DFT results

Compound; Symmetry; System; Theory; Remark; Result
lithium indate (LiInO2); I4_1/amd; -3% biaxial strain in the (001) plane; DFT (PBEsol); -; strain along the (001) plane normal 6.428 %
SnAuNi2; Fm-3m; -; DFT (PBE); -; wavenumber of the lowest-lying optical phonon at the Brillouin zone centre (negative if imaginary) 125.2 cm^-1
GaAlO3; R32; +0.5% biaxial strain in the (0001) plane; DFT-LDA; -; average volume per atom 9.1 Å3/atom
NiLaBN; P4/nmm; +2.4% biaxial strain in the (110) plane, other dimensions held; DFT (PBEsol); -; "average distance from each atom to its closest neighbor 1.910 angstrom; minimum first-shell coordination distance d_min of Ni 2.163 angstrom; longest Ni bond length in the first coordination shell 2.163 angstrom"
SnSi3C4; P-43m; -0.8% uniaxial strain along [111]; r2SCAN meta-GGA; -; "directionally averaged hole effective mass (harmonic mean) 0.592 m_0; ΔE vs. the undeformed cell 1.068 meV per atom; axial stress under uniaxial loading (tensile positive) -3.695 GPa"
WSnO5; Pm; +2.25% biaxial strain in the (010) plane, other dimensions held; DFT (PBE); -; computed Eg 0.80 eV
In8TeS3Se4; P3m1; -; DFT-LDA; -; average volume per atom 28.1 Å3/atom
anatase TiO2; I41/amd; +3% biaxial strain in the (001) plane; DFT (PBEsol); -; "ΔE vs. the undeformed cell 18.03 meV per atom; average of the two in-plane principal stresses (tension taken as positive) 8.773 GPa"
Li2FeCoO4; I-4m2; -; AM05; doubtful: it includes the strain energy of another functional's geometry; E_form -1.55 eV per atom
GeS; -; sheet, on the lattice of GeSe; HSE06 hybrid DFT; -; computed smallest valence-to-conduction band gap at the same k-point 2.129 eV
sodium nitrite (NaNO2); Imm2; -; r2SCAN meta-GGA; -; electron effective mass 2.78 m_0
zinc-blende CdS; F-43m; +3% biaxial strain in the (111) plane, other dimensions held; DFT (PBE); -; wavenumber of the lowest-lying optical phonon at the Brillouin zone centre (negative if imaginary) 189.7 cm^-1
SnSi2O6; C2/c; -; r2SCAN meta-GGA; -; electron effective mass 0.49 m_0
AlIrRuTi; P4mm; at 6 GPa; DFT (PBEsol); -; average volume per atom 13.5 Å3/atom
Ga2Cu2Pt; R3m; on the lattice of PtCu2Al2; DFT (PBE); doubtful; c-axis Drude plasma frequency 5.131 eV
SnGe2O6; C2/c; +0.5% biaxial strain in the (001) plane; DFT (PBE); -; computed Eg 2.10 eV